Simulation summary

Compound & Symmetry & Method & Remark & ΔH_f [eV per atom] \\
\hline
GeSbS3 & R-3 & SevenNet-l3i5+D3(BJ) (machine-learned potential) & - & -0.36 \\
InAl3Sb2As2 & R3m & r2SCAN+D3(BJ) & - & -0.34 \\
CdGaBiTe & R3m & PET-OMAD-S (machine-learned potential) & - & -0.14 \\
Ta2AgCu & P4mm & TM & doubtful: the cell isn't fully relaxed & 0.25 \\
AlSe & R3m & r2SCAN+D3(BJ) & - & -0.81 \\
Ba2Rh2Zn & Immm & PET-OMat-S (machine-learned potential) & - & -0.24 \\
AgZnAsSe4 & I-4 & r2SCAN+D3(BJ)-ATM & - & -0.27 \\
YAs2P & Pm & PET-OMat-S (machine-learned potential) & - & -0.74 \\
MoRu3RhAl3 & Amm2 & BLYP & - & -0.61 \\
Y4Ge2Br3Cl & Cm & r2SCAN+D3(BJ) & - & -1.87 \\
ordered Hf1.5Ti1.5MoGa2 & C2/m & PBEsol & - & -0.43 \\
Sc2YAlN4 & P3m1 & LDA+SOC & - & -1.79 \\
PbCd3S4 & I-42m & MS1 & - & -0.53 \\
Zr3PdCu2Al3 & P-62m & MS2 & - & -0.60 \\
HfWGeSi3 & P4mm & HSE06 & - & -0.25 \\
La2SbTe & R3m & r2SCAN & - & -1.65 \\
ordered Sc0.5Al0.5N & Pmmn & r2SCAN & - & -1.76 \\
SrGe5Te6 & C2/m & r2SCAN & - & -0.28 \\
BaSbH & R3m & RPA@r2SCAN & - & -0.70 \\
CaLaRh2 & Fm-3m & r2SCAN & - & -0.52 \\
ordered AlP0.75As0.25 & R3m & r2SCAN & - & -0.71 \\
KClF6 & R-3 & LDA & - & -1.48 \\
Pb2CdSnSe4 & R3m & BLYP & - & -0.53 \\
IrRhZnAl & F-43m & SevenNet-l3i5 (machine-learned potential) & - & -0.72 \\